DFT results

Within r2SCAN, HfTa3C2 (P63/mmc) is found to have a cell length a of 3.134 Å and a c-axis lattice parameter of 20.24 Å.

Within HSE06, Hf substituting for Ti (site 2 of 4) in Ti5NbC3 (C2/m) (1 in 20) is found to have a substitution energy E_sub of 0.4 eV.

Neutral Ti on the Ta site (TiTa) (site 1 of 3) in monoclinic intermetallic Ti₅Ta₅W₂ (C2/m) (36-atom cell) was studied in HSE06, where its density of states within about 0.4 eV of the Fermi energy equals 0.978 states/eV per atom.

Within SCAN, a substitutional Ta impurity at the Te site (TaTe) in rhombohedral Li₂SiTeO₆ (R3) (1 in 7) is found to have a computed largest gap near EF of 4.102 eV and a computed E_gap (HOMO-LUMO) of 0.217 eV.

Within r²SCAN+D3(BJ), 4H-niobium diselenide (P-6m2) is found to have a density of states within about 0.4 eV of the Fermi energy of 0.710 states/eV per atom.

Within HSE12s+SOC, a (010)-oriented surface of monoclinic Ba₆PtS₅ (barium platinum sulfide) (C2/m) (13.4 Å film) is found to have a computed electronic band gap of 2.6 eV.

A (11-20)-oriented surface of rhombohedral intermetallic LaNiCuGa (R3m) (6.3 Å film) was studied in r2SCAN, where its surface energy per unit area equals 1.3 J/m².

Within r2SCAN, tetragonal CdIn₂SnP₄ (cadmium indium tin phosphide) (I-42m) is found to have a second-order elastic constant C33 of 94.35 GPa, a second-order elastic constant C44 of 44.94 GPa, a Poisson's ratio νH in the Hill approximation of 0.286, a longitudinal sound velocity vl (polycrystalline) of 4.843 km/s, a polycrystalline transverse sound velocity of 2.649 km/s and a Debye characteristic temperature from elastic data of 298.3 K.

Pt3In8Ga (Pm-3m) was studied in HSE03, where its density of states within about 0.4 eV of the Fermi energy equals 0.297 states/eV per atom.

Within BLYP, a thin film exposing the (10-10) face of intermetallic La₃RuIn (about 13 Å thick (on the ordered crystal's own axes)) is found to have a density of states within about 0.2 eV of the Fermi energy of 0.843 states/eV per atom.

luzonite Cu₃AsS₄ was studied in r²SCAN+D3(BJ)-ATM (remark: doubtful: the average over energy may be far from the value at the Fermi level itself, and can even change the other way), where its density of states within about 0.4 eV of the Fermi energy equals 0.180 states/eV per atom.

A neutral Ga interstitial in Ga3Al5P7As (R3m) (48-atom cell) was studied in HSE06, where its computed largest gap near EF equals 1.526 eV, its computed E_gap (HOMO-LUMO) equals 0.000 eV and its maximum atom-resolved spin moment equals 0.056 μB.

Within r²SCAN+rVV10, the (10-11) surface of W7Co6 (R-3m) (4.1 Å film) is found to have a density of states within about 0.2 eV of the Fermi energy of 1.365 states/eV per atom.

Within PET-OMat-S (machine-learned potential), Rb substituting for K in KYRuH6 (F-43m) (1 in 8) is found to have a substitution energy E_sub of 0.8 eV.

Within TPSS, a (110)-oriented surface of tetragonal ordered MgS₀.₅Te₀.₅ (I-42d) (10.7 Å film) (remark: doubtful: it includes the strain energy of another functional's geometry) is found to have a surface energy per unit area of 0.4 J/m².

A (110)-oriented surface of cubic intermetallic WCrFeAl (F-43m) (8.3 Å film) was studied in PET-OMat-S (machine-learned potential), where its surface energy per unit area equals 2.3 J/m².